Calculated properties

Within r²SCAN, ordered Mg₀.₂₅Hg₀.₇₅Se₀.₁₂₅S₀.₁₂₅Te₀.₇₅ (Pm) is found to have an energy of mixing from MgHg3SeTe3 and MgHg3STe3 in the R3m structure of -0.931 meV/atom. Within SevenNet-l3i5 (machine-learned potential), SnTa₂Se₄ (100) (Imm2) (3.4 Å thick) is found to have a surface energy of 0.74 J/m2. Within HSE06, a V(O)[0] center (site 5 of 8) in Fe₄La₃CaO₁₂ (Pm) (40-atom simulation cell) is found to have a density of states within about 0.4 eV of the Fermi level of 0.000 states/eV per atom, a net spin moment of the cell of 38 μB and a largest spin moment on one atom of 4.169 μB. Within r²SCAN, Ag substituting for Bi (6-fold site) in pilsenite (Bi4Te3) (R-3m) (1 in 16) is found to have a lattice constant a of 4.436 Å, a lattice constant c of 43.13 Å, a mean distance from the doped site to its 6 nearest neighbours of 3.112 Å and a change in volume per atom of -2.652 %. Within r²SCAN, Y₃Sb₂S (101̄0) (P3̄m1) (10.8 Å thick) is found to have a surface energy of 1.42 J/m2. A Cl(Se) center (next to 2 Nb and 1 Rh) in NbRhSe₂Te₂ (Pm) (1 out of 8) was studied in rev-vdW-DF2, where its lattice constant a equals 6.157 Å, its lattice constant b equals 3.647 Å, its lattice constant c equals 6.425 Å, its mean distance from the doped site to its 3 nearest neighbours equals 2.570 Å and its change in volume per atom equals 1.004 %. Within r²SCAN, Cd substituting for Al in LaAl2Ge2 (P-3m1) (1 in 12) is found to have a substitution energy of 0.10 eV. A Te(S)[0] center in a sheet of Ga₃In₃STe₅ (pure-element reservoirs, 60-atom supercell) was studied in PET-OMat-S (machine-learned potential), where its formation energy equals 0.24 eV. Within r²SCAN, Ba6AlIn3O12 (Amm2) is found to have a hole mass (harmonic mean over directions) of 0.927 m_e. An isolated sheet of ordered W₀.₅Mo₀.₅Se₀.₅Te₁.₅ (Pmn2₁) (thickness 1 layer) was studied in LDA, where its calculated smallest direct gap equals 1.114 eV. NbTe₂ (P6₃/mmc) was studied in HSE06+D3(BJ), where its density of states within about 0.4 eV of the Fermi level equals 0.556 states/eV per atom. Zn7HgSe2Te4S2 (P1) was studied in PBEsol, where its calculated band gap equals 0.56 eV.